Relaxed structures from a DFT study of W substituting for Si at the (101) twin boundary in MnP-type NiSi

They can include metastable forms and reference structures, such as a clean host or a free molecule. Learned potentials proposed many of the starting structures, and made any amorphous part.

A bicrystal and its third vector (Ni112Si111W), relaxed in r2SCAN:
224
Lattice="6.6893 7.5588 -0.004 -6.6893 7.5588 -0.0037 -0.0008 -0.0136 26.6639" pbc="T T T"
Si -4.183 5.137 0.214
Si 2.509 5.131 0.207
Si -0.835 4.466 0.305
Ni -2.243 6.387 0.347
Ni 0.573 6.389 0.343
Ni 4.444 6.388 0.346
Si -0.841 12.026 0.297
Ni 0.567 13.948 0.344
Ni -2.636 4.141 1.701
Ni 0.967 4.141 1.699
Ni -2.64 11.7 1.697
Ni 0.959 11.7 1.699
Si 0.839 1.824 1.823
Ni -4.185 7.776 1.771
Ni 2.509 7.778 1.779
Si -2.515 9.38 1.816
Si 0.842 9.383 1.824
Si 4.175 9.383 1.821
Ni -0.834 7.819 1.902
Ni 5.85 7.82 1.91
Si -2.506 6.308 2.584
Si 0.834 6.307 2.584
Si 4.183 6.306 2.589
Si 0.828 13.865 2.584
Si -0.836 4.371 3.194
Si -0.838 11.929 3.195
Si 2.507 4.406 3.32
Si 2.506 11.963 3.31
Si -4.184 8.864 3.821
Si 2.509 8.863 3.833
Si -0.838 1.304 3.892
Si -0.836 8.865 3.878
Ni -2.504 2.87 4.028
Ni 0.828 2.867 4.028
Ni -2.505 10.428 4.019
Ni 0.832 10.426 4.028
Ni -4.182 6.611 4.131
Ni -0.839 6.576 4.137
Ni 2.507 6.612 4.138
Ni -0.837 14.136 4.14
Ni -2.515 8.215 5.441
Ni -0.839 4.36 5.499
Ni 2.504 4.372 5.547
Ni -5.845 8.213 5.456
Ni 0.836 8.214 5.46
Ni 4.176 8.209 5.457
Ni -0.835 11.931 5.503
Ni 2.509 11.917 5.536
Si -2.509 5.945 5.677
Si 0.825 5.952 5.685
Si 4.181 5.954 5.705
Si 0.842 13.51 5.685
Si -2.506 2.847 6.296
Si 0.832 2.86 6.299
Si -2.507 10.424 6.282
Si 0.831 10.419 6.3
Si -4.176 8.503 7.018
Si -0.844 8.496 7.013
Si 2.509 8.478 7.033
Si 5.852 8.472 7.03
Si -4.18 5.383 7.648
Si -0.838 5.376 7.635
Si -0.834 12.962 7.642
Si 2.504 5.411 7.657
Ni -5.834 6.984 7.813
Ni -2.51 6.98 7.77
Ni 0.815 6.984 7.808
Ni 4.18 6.973 7.839
Ni -0.842 3.118 7.871
Ni 2.519 3.145 7.865
Ni -0.85 10.7 7.858
Ni 2.513 10.68 7.869
Ni -2.508 4.71 9.191
Ni 0.838 4.767 9.189
Ni 4.18 4.773 9.213
Ni 0.83 12.326 9.188
Ni -4.134 8.503 9.284
Ni -0.886 8.502 9.283
Ni 2.497 8.468 9.296
Ni 5.863 8.467 9.296
Si 0.846 2.471 9.426
Si 0.823 10.029 9.425
Si 4.18 10.013 9.479
Si -2.51 10.105 9.524
Si -2.509 6.916 9.997
Si -5.759 6.984 10.086
Si 0.739 6.985 10.081
Si 4.18 6.962 10.142
Si -4.171 5.033 10.746
Si -0.847 5.035 10.746
Si 2.493 5.061 10.78
Si -0.824 12.621 10.775
Ni 0.806 3.511 11.405
Ni 0.861 11.071 11.404
Si -0.818 1.939 11.505
Ni -2.509 3.519 11.532
Si -4.172 9.548 11.511
Si -0.848 9.547 11.51
Si 2.487 9.5 11.5
Ni -4.014 7.215 11.635
Ni -1.004 7.216 11.636
Ni 2.436 7.227 11.571
Ni 5.924 7.226 11.572
Ni -2.509 11.221 11.58
Ni -0.619 4.899 12.991
Ni 2.086 4.922 13.007
W 4.178 6.242 12.999
Ni -0.416 12.483 13.002
Ni 2.288 12.458 12.986
Si -2.51 6.225 13.146
Si -5.777 6.842 13.076
Si 0.758 6.841 13.073
Si 4.179 9.966 13.506
Si -2.511 10.062 13.538
Si 0.793 3.011 13.615
Si 0.877 10.571 13.614
Ni -0.633 1.072 13.686
Ni 2.302 8.631 13.681
Ni -4.4 8.735 13.679
Ni -0.619 8.736 13.679
Ni -0.993 3.364 15.036
Ni 2.599 3.417 15.042
Ni 2.663 10.922 15.032
Ni -0.929 10.977 15.037
Si 2.482 5.749 15.13
Ni -2.51 7.317 15.148
Ni 4.179 7.306 15.144
Si -0.813 13.307 15.126
Si -4.153 5.688 15.162
Si -0.867 5.687 15.163
Ni -5.789 7.295 15.263
Ni 0.768 7.295 15.259
Si -0.826 1.213 15.932
Si -4.167 8.823 15.928
Si -0.854 8.824 15.928
Si 2.495 8.771 15.928
Si 0.813 3.169 16.532
Si 0.855 10.728 16.532
Si -2.509 10.717 16.635
Si -2.509 3.115 16.669
Si -2.51 6.238 17.195
Si 0.821 6.237 17.221
Si 4.18 6.221 17.205
Si 0.848 13.796 17.22
Ni 2.488 4.683 17.349
Ni -0.819 12.241 17.344
Ni -0.837 4.663 17.373
Ni 2.506 12.222 17.369
Ni 0.841 0.962 17.476
Ni -2.509 8.5 17.475
Ni 0.825 8.522 17.475
Ni 4.181 8.465 17.469
Ni 0.831 3.175 18.839
Ni -4.18 6.89 18.803
Ni -0.841 6.888 18.806
Ni 2.502 6.883 18.796
Ni 5.856 6.88 18.8
Ni 0.837 10.734 18.839
Ni -2.511 3.172 18.887
Ni -2.51 10.738 18.873
Si -0.836 1.58 19.032
Si -0.837 9.149 19.03
Si 2.505 9.146 19.015
Si -4.184 9.156 19.018
Si -0.837 4.678 19.643
Si 2.501 4.681 19.627
Si -0.832 12.234 19.626
Si 2.506 12.244 19.635
Si -5.857 6.613 20.374
Si -2.508 6.608 20.375
Si 0.83 6.613 20.37
Si 4.182 6.609 20.365
Si 0.832 2.148 20.974
Si -2.509 9.703 20.981
Si 0.833 9.707 20.974
Si 4.18 9.698 20.983
Ni -4.181 8.118 21.12
Ni 2.505 8.117 21.122
Ni -2.516 4.406 21.216
Ni 0.837 4.409 21.205
Ni -0.839 8.119 21.16
Ni 5.852 8.118 21.164
Ni -2.515 11.966 21.201
Ni 0.841 11.968 21.205
Ni -0.839 2.77 22.53
Ni -0.837 10.328 22.522
Ni -4.185 10.364 22.528
Ni 2.506 10.364 22.531
Ni -5.86 6.619 22.643
Ni -2.506 6.619 22.643
Ni 0.827 6.619 22.638
Ni 4.184 6.619 22.635
Si -4.184 5.056 22.842
Si -0.838 5.056 22.785
Si 2.507 5.056 22.832
Si -0.839 12.615 22.773
Si -4.184 8.156 23.347
Si 2.506 8.157 23.348
Si -0.837 8.122 23.467
Si 5.851 8.123 23.47
Si 0.83 2.498 24.08
Si -2.508 10.058 24.076
Si 0.83 10.058 24.081
Si 4.181 10.061 24.081
Ni -0.835 4.012 24.761
Si -2.516 5.573 24.846
Si 0.842 5.576 24.841
Si 4.173 5.576 24.841
Ni -0.838 11.572 24.752
Si 0.838 13.135 24.841
Ni 2.506 3.971 24.885
Ni 2.503 11.529 24.89
Ni -5.73 7.893 24.962
Ni -2.638 7.892 24.961
Ni 0.964 7.893 24.965
Ni 4.049 7.894 24.966
Ni -2.246 2.583 26.323
Ni 0.57 2.581 26.32
Ni -2.244 10.141 26.316
Ni 0.567 10.141 26.321
Si -0.838 8.218 26.358
Si 5.849 8.221 26.365
Si -4.182 8.886 26.45
Si 2.506 8.889 26.457
